{"formula": "Pd7B3", "sg": "P63mc", "xc": "r2SCAN+rVV10", "bulk modulus [GPa]": 201}
{"formula": "Ho3TaO7", "sg": "C222_1, orthorhombic", "xc": "hybrid DFT (HSE06)", "energy of formation [eV per atom]": -3.6}
{"formula": "Na2Cu(C3H2O3N3)4·6H2O", "sg": "P-1", "xc": "r2SCAN+rVV10", "calculated band gap [eV]": 1.9}
{"formula": "Hg2Cd2ZnTe5", "sg": "I-4m2, tetragonal", "xc": "G0W0 with spin-orbit coupling", "calculated band gap [eV]": 0.7}
{"formula": "L12 Ni3Si", "case": "(1 1 1) facet", "xc": "DFT (r2SCAN)", "adsorption energy of whole H2O in r2SCAN [eV]": -0.45}
{"formula": "Ag6(TeO6)(O2)", "sg": "R-3", "xc": "hybrid DFT (HSE06)", "calculated least direct gap [eV]": 0.71}
{"formula": "Ag2MgGeS4", "sg": "I-4", "xc": "hybrid DFT (HSE06)", "calculated least direct gap [eV]": 2.43}
{"formula": "GaAlAsP", "sg": "R3m", "case": "Au on Al's site", "xc": "r2SCAN, against HSE06's band edges", "defect's acceptor level, above the valence-band top [eV]": 0.80, "defect's deepest level, from the nearer band edge [eV]": 0.80}
{"formula": "BiTi2O6", "sg": "P-31m, trigonal", "xc": "DFT (r2SCAN)", "net moment [μB per atom]": 0.0}
{"formula": "BaZnSiO4", "sg": "P63", "xc": "DD-RSH-CAM with spin-orbit coupling", "calculated band gap [eV]": 7.6}
{"formula": "Cd31TiSe32", "sg": "Pm-3m, cubic", "xc": "DFT (r2SCAN)", "density [g/cm³]": 6.86, "energy above competing phases [meV/atom]": 99, "cohesive energy [eV/atom]": 2.54, "states at Fermi level [per eV per atom]": 0.06}
{"formula": "Nb3GaC2", "sg": "P6_3/mmc, hexagonal", "case": "neutral gallium vacancy defect (v_{Ga})", "xc": "DFT (r2SCAN)", "change of the net moment by a vacancy [μB]": 0.00}
{"formula": "Y3Cu4W8SbO32", "sg": "C2, monoclinic", "xc": "hybrid DFT (HSE06)", "calculated band gap with spin-orbit coupling [eV]": 2.29, "density [g/cm³]": 7.29, "energy above competing phases [meV/atom]": 60}
{"formula": "ZrSnO4", "sg": "P2/c, monoclinic", "xc": "hybrid DFT (HSE06)", "calculated least direct gap [eV]": 5.40}
{"formula": "ScInO3", "sg": "R3c", "xc": "hybrid DFT (HSE06)", "volume [Å³ per atom]": 12}
{"formula": "Ca2Zn6Si3", "sg": "P-62m", "xc": "DFT (r2SCAN)", "density [g/cm³]": 4.68, "energy above competing phases [meV/atom]": 6, "cohesive energy [eV/atom]": 2.78, "states at Fermi level [per eV per atom]": 0.19}